zinc-blende GaAs, pair made of O at the As position and Zn at the Ga position (O(As)–Zn(Ga)), charge 0, atom: As with 1 Zn at 2.38 Å and 3 Ga at 2.43 to 2.45 Å, 2.4 Å from the defect; r2SCAN; ground-state Bader charge of As -0.69 e; defect-induced change in the Bader charge on arsenic -0.02 e
CuAu-I ordered In0.5Ga0.5As in #115, pair made of Si at the In position and a Ga vacancy (Si(In)–V(Ga)), ordered model with indium and gallium on alternate (001) planes (actual alloy mostly disordered), defect charge -2; r2SCAN; Bader charge of one As atom 1.2 Å from the defect center -0.61 e; Bader charge of one As atom 3.0 Å from the defect center -0.52 e; Bader charge of one As atom 3.1 Å from the defect center -0.75 e; partial charge q from Bader analysis of one As atom 3.2 Å away from the defect center, the lower in signed value of 2 types there -0.75 e; q_Bader(As) for one atom 3.2 Å from the defect center (higher of 2 distinct values at this distance) -0.53 e; Bader charge of one In atom 3.4 Å from the defect center 0.69 e